Within PBEsol, intermetallic MoCu3 (Pmmm) is found to have an average electron speed at the Fermi level of 3.763 10⁵ m/s, a Drude plasma energy ħω_p averaged over directions of 5.751 eV and an orientationally averaged ρλ figure of merit of 8.202 10⁻¹⁶ Ω m².